Relaxed structures from a DFT study of Te on As's site at the Ga core of the perfect 60° dislocation in GaAs (F-43m)

They can include metastable forms and reference structures, such as a clean host or a free molecule. Learned potentials proposed many of the starting structures, and made any amorphous part.

The defect in the dipole's cell (As287Ga288Te, net moment 1 μB), relaxed in r2SCAN:
576
Lattice="18.9511 -19.7375 -0.8986 22.6495 19.7375 0.508 0 0 16.0337" pbc="T T T"
As 24.815 -0.43 -0.228
As 23.011 -3.708 0.01
Ga 18.334 -2.878 -0.003
Ga 25.314 -2.867 0.014
Ga 23.177 -6.17 0.141
As 16.099 -3.751 0.085
As 20.655 -16.853 0.211
Ga 23.033 -16.021 0.207
As 23.192 -13.555 0.237
As 25.605 -10.275 0.231
Ga 20.927 -9.449 0.223
As 20.871 -6.989 0.163
As 27.951 -6.924 0.206
Ga 16.266 -6.19 0.224
As 30.329 -3.444 0.186
Ga 16.136 -16.023 0.271
As 16.278 -13.571 0.33
Ga 25.556 -12.766 0.252
Ga 18.583 -12.733 0.267
As 18.623 -10.279 0.268
Ga 27.95 -9.443 0.271
Ga 30.292 -6.001 0.277
Ga 14.068 -9.472 0.389
As 14.01 -7.052 0.392
Ga 11.644 -3.016 0.417
As 11.139 -0.642 0.384
As 11.784 -10.278 0.516
Ga 32.854 -2.749 0.489
Ga 9.471 -6.365 0.624
As 7.158 -7.043 0.729
As 9.469 -3.983 0.746
As 40.45 -0.435 0.668
Ga 35.936 0.461 0.686
As 33.534 -0.331 0.758
As 36.475 2.877 0.849
Ga 5.169 -2.85 0.878
Ga 1.217 0.449 1.049
Ga 32.122 4.004 1.044
Ga 34.441 7.055 0.97
As 5.713 -0.436 1.073
Ga 8.138 0.333 1.067
As 8.825 2.744 1.138
As 32.123 6.387 1.078
As 29.892 3.135 1.186
Ga 29.809 10.287 1.171
Ga 11.359 3.448 1.266
As 11.315 5.998 1.252
Ga 13.65 6.917 1.33
Ga 27.554 7.09 1.263
As 13.655 9.437 1.278
As 27.516 9.508 1.27
Ga 25.326 13.597 1.345
Ga 25.446 3.743 1.42
As 18.403 6.15 1.41
As 25.31 6.19 1.361
Ga 20.708 6.982 1.407
As 20.666 9.444 1.379
Ga 16 10.259 1.351
Ga 22.97 10.283 1.356
As 16.063 12.746 1.358
As 23.024 12.741 1.383
Ga 18.42 13.554 1.395
As 25.501 16.047 1.422
As 14.444 -0.543 1.542
As 16.251 2.834 1.464
As 23.209 2.863 1.509
Ga 18.553 3.685 1.493
As 18.615 16.022 1.451
Ga 20.996 16.868 1.463
As 21.359 -0.44 1.75
Ga 16.672 0.386 1.668
Ga 23.613 0.423 1.735
As 28.276 -0.35 1.775
As 19.517 -3.715 2.024
Ga 21.791 -2.88 1.985
Ga 30.279 0.899 2.027
As 26.6 -3.654 2.059
Ga 14.931 -2.927 2.071
Ga 28.943 -2.76 2.12
Ga 19.545 -16.016 2.223
Ga 22.042 -12.73 2.241
As 22.092 -10.265 2.229
Ga 24.422 -9.451 2.225
As 17.419 -7.01 2.228
As 24.386 -6.976 2.16
Ga 19.696 -6.169 2.159
Ga 26.711 -6.134 2.186
As 17.209 -16.876 2.261
As 19.712 -13.558 2.263
Ga 15.179 -12.723 2.349
As 29.117 -10.32 2.294
Ga 17.482 -9.455 2.277
As 31.473 -6.891 2.31
As 15.197 -10.29 2.377
Ga 12.868 -6.26 2.414
As 12.748 -3.848 2.401
Ga 10.635 -9.513 2.544
Ga 33.849 -6.126 2.451
As 34.014 -3.641 2.494
As 10.611 -7.116 2.601
Ga 36.45 -2.86 2.564
As 36.99 -0.432 2.673
Ga 39.368 0.428 2.674
Ga 6.07 -6.201 2.757
Ga 8.459 -3.09 2.792
Ga 32.562 0.725 2.787
As 6.156 -3.77 2.857
Ga 35.457 3.794 2.871
As 35.538 6.216 2.949
As 2.283 -0.411 3.046
As 33.168 3.085 2.993
As 9.05 -0.724 3.093
Ga 4.659 0.441 3.076
As 5.211 2.868 3.107
Ga 7.658 3.622 3.138
Ga 30.984 7.133 3.108
Ga 28.757 3.922 3.204
As 7.761 6.113 3.162
Ga 10.14 6.889 3.235
As 30.959 9.532 3.156
As 12.669 2.704 3.308
As 28.707 6.329 3.251
Ga 12.485 10.315 3.26
Ga 26.387 10.318 3.288
As 26.42 12.752 3.333
Ga 13.147 0.235 3.425
As 26.596 2.918 3.431
Ga 14.988 3.634 3.425
As 14.878 6.119 3.357
As 21.879 6.162 3.417
Ga 17.205 6.961 3.4
Ga 24.157 7.01 3.368
As 17.179 9.438 3.363
As 24.109 9.46 3.353
Ga 19.505 10.263 3.382
As 19.568 12.73 3.397
Ga 21.897 13.566 3.396
Ga 24.431 16.896 3.44
As 19.764 2.857 3.522
Ga 22.037 3.705 3.497
As 22.095 16.025 3.458
As 17.895 -0.446 3.719
Ga 20.153 0.411 3.712
Ga 27.042 0.499 3.726
As 24.817 -0.427 3.78
As 23.012 -3.707 4.018
Ga 18.333 -2.879 4.005
Ga 25.315 -2.864 4.018
Ga 23.178 -6.17 4.148
As 16.098 -3.752 4.093
As 20.654 -16.854 4.218
Ga 23.033 -16.021 4.215
As 23.192 -13.555 4.244
As 25.606 -10.274 4.239
Ga 20.927 -9.449 4.23
As 20.872 -6.989 4.171
As 27.954 -6.92 4.213
Ga 16.265 -6.192 4.232
As 30.337 -3.434 4.187
Ga 16.127 -16.027 4.277
As 16.277 -13.575 4.337
Ga 25.556 -12.764 4.26
Ga 18.581 -12.735 4.275
As 18.623 -10.281 4.275
Ga 27.951 -9.439 4.278
Ga 30.295 -5.989 4.281
Ga 14.066 -9.475 4.396
As 14.009 -7.054 4.4
Ga 11.644 -3.015 4.426
As 11.139 -0.641 4.392
As 11.782 -10.283 4.523
Ga 32.874 -2.736 4.492
Ga 9.471 -6.363 4.632
As 7.157 -7.039 4.739
As 40.444 -0.433 4.665
As 33.525 -0.319 4.732
Ga 35.93 0.447 4.686
As 9.469 -3.981 4.754
As 36.467 2.871 4.848
Ga 5.168 -2.851 4.886
Ga 32.129 3.973 5.029
Ga 34.439 7.049 4.974
As 5.715 -0.437 5.082
Ga 8.139 0.333 5.075
Ga 1.211 0.449 5.053
As 8.826 2.745 5.146
As 32.126 6.363 5.079
As 29.892 3.123 5.19
Ga 29.807 10.293 5.181
Ga 11.359 3.449 5.274
As 11.315 6 5.259
Ga 13.651 6.919 5.337
Ga 27.55 7.096 5.266
As 13.656 9.441 5.284
As 27.514 9.512 5.277
Ga 25.441 3.746 5.426
As 18.405 6.149 5.418
As 25.308 6.192 5.369
Ga 20.708 6.983 5.416
As 20.666 9.445 5.387
Ga 15.999 10.266 5.356
Ga 22.97 10.284 5.364
As 23.024 12.741 5.391
As 16.062 12.755 5.358
Ga 18.42 13.556 5.404
Ga 25.326 13.596 5.354
As 25.499 16.047 5.43
As 16.252 2.833 5.472
As 23.206 2.864 5.517
Ga 18.554 3.684 5.501
As 18.622 16.021 5.46
Ga 20.997 16.868 5.473
As 14.444 -0.543 5.551
Ga 16.673 0.385 5.676
Ga 23.609 0.424 5.738
As 21.356 -0.44 5.756
As 28.272 -0.351 5.781
As 19.516 -3.715 6.031
Ga 21.791 -2.88 5.991
As 26.599 -3.655 6.065
Ga 14.931 -2.927 6.08
Ga 28.942 -2.761 6.115
Ga 30.276 0.894 6.052
Ga 19.546 -16.015 6.229
Ga 22.042 -12.73 6.249
As 22.092 -10.265 6.237
Ga 24.422 -9.452 6.232
As 17.418 -7.011 6.236
As 24.386 -6.976 6.168
Ga 19.696 -6.169 6.166
Ga 26.711 -6.134 6.191
As 17.21 -16.876 6.265
As 19.712 -13.558 6.271
As 29.117 -10.32 6.301
Ga 17.482 -9.456 6.284
As 31.473 -6.891 6.314
Ga 15.179 -12.724 6.354
As 15.197 -10.29 6.385
Ga 12.868 -6.26 6.422
As 12.748 -3.849 6.409
Ga 10.635 -9.514 6.55
Ga 33.85 -6.129 6.455
As 34.018 -3.645 6.499
As 10.611 -7.116 6.609
Ga 36.453 -2.861 6.57
As 37.002 -0.434 6.672
Ga 39.376 0.428 6.676
Ga 6.069 -6.199 6.768
Ga 8.459 -3.09 6.801
Ga 32.574 0.721 6.765
As 6.156 -3.769 6.866
Ga 35.457 3.793 6.868
As 33.168 3.082 6.998
As 35.537 6.215 6.954
As 9.05 -0.725 7.101
As 2.281 -0.41 7.051
Ga 4.658 0.441 7.083
As 5.211 2.868 7.115
Ga 7.658 3.622 7.145
Ga 30.986 7.127 7.103
Ga 28.75 3.931 7.194
As 7.761 6.113 7.17
Ga 10.14 6.889 7.242
As 30.96 9.527 7.16
As 12.669 2.704 7.316
As 28.704 6.336 7.253
Ga 12.485 10.315 7.267
Ga 26.387 10.317 7.297
As 26.42 12.752 7.342
Ga 13.146 0.234 7.433
As 26.594 2.918 7.436
Ga 14.988 3.633 7.433
As 14.878 6.119 7.364
As 21.879 6.162 7.425
Ga 17.205 6.961 7.407
Ga 24.157 7.01 7.377
As 17.179 9.437 7.367
As 24.108 9.46 7.362
Ga 19.505 10.263 7.391
As 19.568 12.731 7.406
Ga 21.897 13.567 7.404
As 19.764 2.857 7.531
Ga 22.036 3.705 7.505
As 22.095 16.026 7.468
Ga 24.431 16.896 7.45
As 17.896 -0.445 7.728
Ga 20.155 0.411 7.721
Ga 27.027 0.497 7.723
As 24.807 -0.43 7.785
As 23.009 -3.709 8.025
Ga 18.334 -2.878 8.014
Ga 25.312 -2.867 8.022
As 16.098 -3.752 8.102
As 20.655 -16.853 8.224
Ga 23.034 -16.02 8.223
As 25.605 -10.275 8.246
Ga 20.927 -9.449 8.238
As 20.871 -6.99 8.178
As 27.952 -6.924 8.22
Ga 16.266 -6.191 8.24
Ga 23.177 -6.171 8.155
As 30.333 -3.442 8.188
Ga 16.136 -16.023 8.281
As 16.279 -13.572 8.343
As 23.192 -13.555 8.252
Ga 25.556 -12.765 8.268
Ga 18.583 -12.733 8.282
As 18.623 -10.28 8.283
Ga 27.951 -9.443 8.286
Ga 30.294 -6 8.287
Ga 14.067 -9.474 8.404
As 14.01 -7.053 8.408
Ga 11.643 -3.016 8.434
As 11.139 -0.642 8.401
As 11.783 -10.28 8.53
Ga 32.863 -2.754 8.488
Ga 9.471 -6.365 8.641
As 7.158 -7.042 8.746
As 40.451 -0.434 8.669
As 33.565 -0.341 8.695
Ga 35.956 0.456 8.679
As 9.469 -3.983 8.763
As 36.476 2.877 8.846
Ga 5.169 -2.85 8.895
Ga 32.127 3.987 9.024
Ga 34.44 7.053 8.977
As 5.713 -0.436 9.09
Ga 8.138 0.333 9.083
Ga 1.218 0.449 9.061
As 32.125 6.373 9.083
As 8.825 2.744 9.155
As 29.878 3.159 9.19
Ga 29.809 10.288 9.188
Ga 11.359 3.448 9.282
As 11.315 5.998 9.267
Ga 13.65 6.916 9.344
Ga 27.552 7.091 9.276
As 13.655 9.437 9.29
As 27.515 9.509 9.286
Ga 25.442 3.745 9.433
As 18.404 6.15 9.426
As 25.309 6.192 9.378
Ga 20.708 6.982 9.424
As 20.666 9.444 9.395
Ga 16.001 10.258 9.362
Ga 22.97 10.284 9.373
As 16.064 12.744 9.359
As 23.023 12.741 9.4
Ga 18.42 13.554 9.413
Ga 25.326 13.596 9.362
As 25.501 16.047 9.439
As 16.252 2.833 9.48
As 23.207 2.863 9.526
Ga 18.553 3.684 9.51
As 18.618 16.023 9.472
Ga 20.997 16.868 9.483
As 14.444 -0.544 9.559
Ga 16.673 0.385 9.685
Ga 23.611 0.423 9.749
As 21.357 -0.44 9.767
As 28.246 -0.364 9.784
As 19.517 -3.715 10.04
Ga 21.792 -2.88 10
Ga 30.225 0.909 9.966
As 26.591 -3.661 10.073
Ga 14.931 -2.928 10.088
Ga 28.931 -2.773 10.105
Ga 19.551 -16.013 10.237
As 22.092 -10.265 10.245
Ga 24.422 -9.454 10.24
As 17.419 -7.01 10.244
As 24.383 -6.979 10.176
Ga 19.697 -6.169 10.175
Ga 26.708 -6.142 10.198
As 17.215 -16.869 10.273
As 19.714 -13.556 10.279
Ga 22.044 -12.73 10.257
As 29.114 -10.325 10.309
Ga 17.483 -9.455 10.292
As 31.469 -6.905 10.321
Ga 15.181 -12.722 10.361
As 15.197 -10.289 10.392
Ga 12.868 -6.261 10.43
As 12.748 -3.849 10.417
Ga 33.85 -6.157 10.456
As 34.015 -3.672 10.49
Ga 10.636 -9.515 10.559
As 10.611 -7.118 10.617
Ga 36.456 -2.871 10.59
Ga 32.529 0.781 10.604
As 37.019 -0.436 10.668
Ga 39.398 0.432 10.681
Ga 6.07 -6.201 10.775
Ga 8.459 -3.091 10.809
As 6.156 -3.77 10.874
Ga 35.462 3.799 10.858
As 33.169 3.096 10.998
As 35.537 6.22 10.96
As 9.05 -0.725 11.11
As 2.281 -0.41 11.061
Ga 4.657 0.441 11.093
As 5.21 2.868 11.123
Ga 30.987 7.125 11.114
Ga 7.657 3.62 11.154
Ga 28.747 3.929 11.214
As 7.76 6.111 11.178
As 30.961 9.526 11.169
As 12.668 2.704 11.325
As 28.706 6.334 11.267
Ga 10.139 6.885 11.25
Ga 12.484 10.304 11.274
Ga 26.387 10.316 11.306
Ga 13.146 0.234 11.442
As 26.592 2.917 11.446
Ga 14.988 3.633 11.441
As 14.877 6.118 11.373
As 21.879 6.161 11.434
Ga 17.205 6.96 11.416
Ga 24.157 7.009 11.386
As 17.178 9.437 11.378
As 24.109 9.459 11.37
Ga 19.505 10.26 11.399
As 19.569 12.727 11.414
As 26.42 12.751 11.35
Ga 21.897 13.566 11.413
As 19.764 2.858 11.54
Ga 22.037 3.705 11.515
As 22.098 16.025 11.476
Ga 24.434 16.896 11.458
As 17.895 -0.446 11.737
Ga 20.154 0.411 11.73
Ga 27.034 0.498 11.743
As 24.812 -0.43 11.798
As 23.012 -3.708 12.035
Ga 18.334 -2.879 12.023
Ga 25.315 -2.866 12.036
As 16.098 -3.753 12.11
As 20.654 -16.853 12.235
Ga 23.033 -16.022 12.232
Ga 20.93 -9.446 12.247
As 20.873 -6.987 12.187
As 27.937 -6.941 12.23
Ga 16.266 -6.192 12.248
Ga 23.179 -6.17 12.165
As 30.276 -3.496 12.202
Ga 16.162 -15.998 12.293
As 23.19 -13.557 12.261
Ga 25.553 -12.77 12.277
Ga 18.591 -12.725 12.291
As 18.626 -10.274 12.292
As 25.6 -10.281 12.255
Ga 27.945 -9.456 12.295
Ga 30.276 -6.044 12.299
As 16.286 -13.554 12.354
Ga 14.067 -9.476 12.413
As 14.009 -7.055 12.417
Ga 11.644 -3.016 12.443
As 11.139 -0.642 12.409
As 11.782 -10.285 12.54
Ga 32.776 -2.983 12.492
Ga 9.471 -6.364 12.649
As 40.446 -0.432 12.686
Ga 36.154 0.535 12.707
As 7.158 -7.042 12.755
As 9.469 -3.983 12.771
Te 33.508 -0.341 12.761
Ga 5.169 -2.851 12.903
As 36.49 2.946 12.864
Ga 32.124 3.973 13.042
Ga 34.439 7.048 12.989
As 5.713 -0.436 13.099
Ga 8.138 0.333 13.092
Ga 1.216 0.45 13.072
As 32.126 6.363 13.092
As 8.825 2.744 13.163
As 29.885 3.139 13.203
Ga 29.809 10.289 13.196
Ga 11.358 3.447 13.291
As 11.314 5.998 13.276
Ga 27.552 7.093 13.288
As 13.654 9.436 13.301
As 27.515 9.51 13.295
Ga 25.444 3.744 13.447
As 18.404 6.15 13.435
As 25.31 6.191 13.387
Ga 13.65 6.916 13.354
Ga 20.708 6.982 13.433
As 20.666 9.444 13.404
Ga 15.999 10.259 13.373
Ga 22.97 10.283 13.381
As 16.059 12.748 13.376
As 23.024 12.74 13.408
Ga 18.419 13.546 13.421
Ga 25.327 13.596 13.371
As 25.501 16.047 13.447
As 16.252 2.833 13.489
As 23.208 2.863 13.535
Ga 18.553 3.684 13.519
As 18.628 16.013 13.479
Ga 21.004 16.869 13.491
As 14.444 -0.544 13.568
Ga 16.673 0.386 13.693
As 21.358 -0.44 13.775
As 28.264 -0.369 13.797
Ga 23.611 0.423 13.761
As 19.517 -3.715 14.049
Ga 21.792 -2.88 14.01
As 26.594 -3.66 14.086
Ga 14.931 -2.927 14.097
Ga 30.232 0.916 14.055
Ga 19.551 -16.013 14.249
As 24.383 -6.978 14.186
Ga 19.697 -6.168 14.184
Ga 26.708 -6.14 14.213
Ga 28.937 -2.777 14.159
As 17.214 -16.871 14.286
As 19.714 -13.556 14.289
Ga 22.043 -12.73 14.267
As 22.092 -10.265 14.254
As 29.114 -10.326 14.32
Ga 17.483 -9.454 14.303
Ga 24.422 -9.454 14.25
As 17.419 -7.009 14.253
As 31.468 -6.905 14.338
Ga 15.181 -12.719 14.376
As 15.198 -10.287 14.403
Ga 12.868 -6.261 14.439
As 12.748 -3.849 14.426
Ga 33.849 -6.156 14.484
As 34.003 -3.67 14.531
Ga 10.636 -9.515 14.568
As 10.611 -7.118 14.625
Ga 36.451 -2.873 14.578
As 37.016 -0.441 14.724
Ga 39.396 0.431 14.708
Ga 6.07 -6.201 14.783
Ga 8.459 -3.091 14.818
As 6.156 -3.77 14.882
Ga 35.467 3.802 14.913
Ga 32.44 0.822 15.002
As 33.163 3.133 15.033
As 35.537 6.223 14.975
As 9.05 -0.725 15.118
As 2.28 -0.41 15.071
Ga 4.658 0.441 15.101
As 5.21 2.867 15.132
Ga 30.988 7.124 15.123
Ga 7.657 3.62 15.163
Ga 28.757 3.926 15.232
As 7.76 6.111 15.187
As 30.961 9.525 15.176
As 12.668 2.704 15.334
As 28.707 6.331 15.275
Ga 10.139 6.884 15.26
Ga 12.484 10.304 15.286
Ga 26.388 10.316 15.315
As 14.877 6.118 15.382
As 21.88 6.161 15.443
Ga 17.204 6.961 15.425
Ga 24.158 7.009 15.394
As 17.178 9.438 15.387
As 24.109 9.459 15.378
Ga 19.505 10.26 15.408
As 19.569 12.727 15.423
As 26.421 12.751 15.359
Ga 21.897 13.566 15.421
Ga 13.146 0.234 15.45
As 19.764 2.858 15.548
As 26.599 2.914 15.455
Ga 14.988 3.633 15.45
Ga 22.037 3.705 15.524
As 22.098 16.025 15.486
Ga 24.434 16.897 15.467
As 17.896 -0.445 15.745
Ga 20.155 0.411 15.739
Ga 27.04 0.493 15.756
